When NbSiC₂ (space group No. 8) is calculated with SevenNet-0 (machine-learned potential), the Voigt–Reuss–Hill shear modulus is 33.13 GPa, the Young's modulus (Voigt–Reuss–Hill average) is 94.19 GPa, the Poisson's ratio (Voigt–Reuss–Hill average) is 0.422, the isotropic aggregate VP is 6.875 km s⁻¹, the polycrystalline transverse sound velocity is 2.530 km s⁻¹ and the Debye temperature ΘD from the average sound velocity is 377.4 K. As measured, As (R-3m) has a Young's modulus of 75.8 GPa. We ran SevenNet-l3i5 (machine-learned potential) on arsenic (As) (space group No. 221) and found that its Voigt–Reuss–Hill shear modulus is 43.59 GPa, its Young's modulus (Voigt–Reuss–Hill average) is 111.2 GPa, its elastic stiffness constant C11 is 223.7 GPa, its elastic stiffness constant C12 is 12.31 GPa, its elastic stiffness constant C44 is 21.74 GPa and its Poisson's ratio (Voigt–Reuss–Hill average) is 0.276. We ran PET-MAD-S 1.6 (machine-learned potential) on TiNb5N6 (space group R32) and found that its Voigt–Reuss–Hill shear modulus is 189.2 GPa, its Young's modulus (Voigt–Reuss–Hill average) is 448.3 GPa, its elastic stiffness constant C11 is 489.5 GPa, its elastic stiffness constant C12 is 152.0 GPa, its elastic stiffness constant C13 is 64.82 GPa and its elastic stiffness constant C33 is 588.7 GPa. We ran PET-OMAD-S (machine-learned potential) on TaWCN (space group No. 157) and found that its Voigt–Reuss–Hill shear modulus is 222.5 GPa, its Young's modulus (Voigt–Reuss–Hill average) is 548.8 GPa, its elastic stiffness constant C11 is 604.7 GPa, its elastic stiffness constant C12 is 198.1 GPa, its elastic stiffness constant C13 is 181.0 GPa and its elastic stiffness constant C33 is 772.0 GPa. When barium hafnium niobium oxide (Ba₃HfNb₂O₉) (space group No. 123) is calculated with MACE-MPA-0 (machine-learned potential), the Voigt–Reuss–Hill shear modulus is 78.27 GPa, the Young's modulus (Voigt–Reuss–Hill average) is 201.2 GPa, the Poisson's ratio (Voigt–Reuss–Hill average) is 0.286, the isotropic aggregate VP is 6.097 km s⁻¹, the polycrystalline transverse sound velocity is 3.340 km s⁻¹ and the Debye temperature ΘD from the average sound velocity is 454.4 K. When InBPAs (space group No. 160) is calculated with PBEsol, the Voigt–Reuss–Hill shear modulus is 45.89 GPa, the Young's modulus (Voigt–Reuss–Hill average) is 116.2 GPa, the elastic stiffness constant C11 is 129.4 GPa, the elastic stiffness constant C12 is 48.27 GPa, the elastic stiffness constant C13 is 47.23 GPa and the elastic stiffness constant C33 is 216.7 GPa. When NbWGeSi₃ (space group No. 8) is calculated with MACE-MPA-0 (machine-learned potential), the Voigt–Reuss–Hill shear modulus is 141.3 GPa, the Young's modulus (Voigt–Reuss–Hill average) is 345.4 GPa, the Poisson's ratio (Voigt–Reuss–Hill average) is 0.223, the isotropic aggregate VP is 6.895 km s⁻¹, the polycrystalline transverse sound velocity is 4.119 km s⁻¹ and the Debye temperature ΘD from the average sound velocity is 557.7 K. We ran r2SCAN on CaTa2O6 (space group Fm-3m) and found that its Voigt–Reuss–Hill shear modulus is 117.6 GPa, its Young's modulus (Voigt–Reuss–Hill average) is 300.1 GPa, its elastic stiffness constant C11 is 502.1 GPa, its elastic stiffness constant C12 is 84.16 GPa and its elastic stiffness constant C44 is 78.42 GPa. We ran PET-OMat-S (machine-learned potential) on Al4As3Sb (space group Amm2) (on the lattice of Ga4As3Sb) and found that its Voigt–Reuss–Hill shear modulus is 35.51 GPa, its Young's modulus (Voigt–Reuss–Hill average) is 88.64 GPa, its Poisson's ratio (Voigt–Reuss–Hill average) is 0.248, its isotropic aggregate VP is 5.339 km s⁻¹, its polycrystalline transverse sound velocity is 3.090 km s⁻¹ and its Debye temperature ΘD from the average sound velocity is 347.6 K. In the lab, PbTiO3 (P4mm) shows a Young's modulus of 81 GPa (298 K). In the lab, PbTiO3 (perovskite, P4mm) shows a Poisson's ratio of 0.2 (ceramic, approximate). We ran PBE on cubic PbTiO3 (space group Pm-3m) (started as Pmmm) and found that its Voigt–Reuss–Hill shear modulus is 91.02 GPa, its Young's modulus (Voigt–Reuss–Hill average) is 232.2 GPa, its total-energy difference E − E_P4mm is 41.08 meV/atom, its Poisson's ratio (Voigt–Reuss–Hill average) is 0.276 and its isotropic aggregate VP is 6.042 km s⁻¹. We ran PET-OMAD-S (machine-learned potential) on Hf₃Si₃N₈ (space group No. 166) and found that its Voigt–Reuss–Hill shear modulus is 145.5 GPa, its Young's modulus (Voigt–Reuss–Hill average) is 364.2 GPa, its elastic stiffness constant C11 is 448.2 GPa, its elastic stiffness constant C12 is 145.1 GPa, its elastic stiffness constant C13 is 126.0 GPa and its elastic stiffness constant C33 is 509.8 GPa. We ran PET-OMat-S (machine-learned potential) on the Mn-Ni-Cd compound Mn₂NiCd (space group No. 123) and found that its Voigt–Reuss–Hill shear modulus is 43.18 GPa, its Young's modulus (Voigt–Reuss–Hill average) is 112.6 GPa, its elastic stiffness constant C11 is 133.3 GPa, its elastic stiffness constant C12 is 58.77 GPa, its elastic stiffness constant C13 is 87.85 GPa and its elastic stiffness constant C33 is 130.2 GPa.